{"compound": "Hg2ReF6", "space_group": "C2/m", "method": "DFT-r2SCAN", "heat of formation [eV/atom]": -1.9}
{"compound": "NiBO3", "space_group": "Cmcm, #63", "method": "r²SCAN+U", "heat of formation [eV/atom]": -1.7}
{"compound": "MoIrPt intermetallic", "space_group": "Pnma, #62", "method": "DFT-r2SCAN", "heat of formation [eV/atom]": -0.3}
{"compound": "ZrNF", "space_group": "Pmmn", "method": "rev-vdW-DF2", "heat of formation [eV/atom]": -2.6}
{"compound": "cesium yttrium cobalt oxide CsYCoO4", "space_group": "R-3, #148", "method": "r²SCAN+U", "heat of formation [eV/atom]": -2.1}
{"compound": "Cs3YF6", "space_group": "R-3c", "method": "DFT-r2SCAN", "heat of formation [eV/atom]": -3.6}
{"compound": "rubidium chromium bromide Rb2CrBr4", "space_group": "I4/mmm, #139", "method": "r²SCAN+U", "heat of formation [eV/atom]": -1.6}
{"compound": "rubidium lutetium bromide Rb3LuBr6", "space_group": "P21/c, #14", "method": "DFT-PBE", "heat of formation [eV/atom]": -1.8}
{"compound": "vanadium iron boride V2FeB6", "space_group": "R-3m, #166", "method": "DFT-r2SCAN", "heat of formation [eV/atom]": -0.5}
{"compound": "Cs2HfF6", "space_group": "P-3m1", "method": "HSEsol", "heat of formation [eV/atom]": -3.6}
{"compound": "cesium manganese cobalt arsenide Cs3Mn4Co4As7", "space_group": "P4/mmm, #123", "method": "DFT-r2SCAN", "heat of formation [eV/atom]": -0.4}
{"compound": "Cr3Ir intermetallic", "space_group": "P63/mmc, #194", "system": "non-spin-polarized", "method": "DFT-r2SCAN", "heat of formation [eV/atom]": 0.3}
{"compound": "Na2Au", "space_group": "P63/mcm", "system": "no spin", "method": "DFT-r2SCAN", "heat of formation [eV/atom]": -0.2}
{"compound": "Li3RuZn2 intermetallic", "space_group": "P4/mmm, #123", "method": "DFT-r2SCAN", "heat of formation [eV/atom]": -0.1}
{"compound": "antifluorite potassium chloroplatinate", "space_group": "Fm-3m, #225", "observed": "formation enthalpy = -1259 kJ/mol (298 K)", "method": "HSEsol", "heat of formation [eV/atom]": -1.4}
{"compound": "cesium copper antimonide Cs2CuSb", "space_group": "Cmcm, #63", "method": "HSEsol", "heat of formation [eV/atom]": -0.4}
{"compound": "vanadium fluoride V2F5", "space_group": "C2/c, #15", "method": "r²SCAN+rVV10", "heat of formation [eV/atom]": -3.2}
{"compound": "YReMn", "space_group": "Imma", "method": "DFT-r2SCAN", "heat of formation [eV/atom]": -0.1}
{"compound": "La3PrFe4O12", "space_group": "Pm", "method": "r²SCAN+U", "heat of formation [eV/atom]": -2.8}
{"compound": "CsMgAlF6", "space_group": "Imma", "method": "DFT-r2SCAN", "heat of formation [eV/atom]": -3.8}
{"compound": "cesium cadmium chloride CsCd2Cl5", "space_group": "P-3m1, #164", "method": "HSEsol", "heat of formation [eV/atom]": -1.5}
{"compound": "barium nickel nitride Ba2Ni3N2", "space_group": "Cmce, #64", "method": "DFT-r2SCAN", "heat of formation [eV/atom]": -0.5}
{"compound": "PbICl (lead chloride iodide)", "space_group": "Pnma, #62", "method": "DFT-r2SCAN", "heat of formation [eV/atom]": -1.1}
{"compound": "potassium ytterbium nickel oxide KYb2NiO5", "space_group": "P21, #4", "method": "r²SCAN+U", "heat of formation [eV/atom]": -2.4}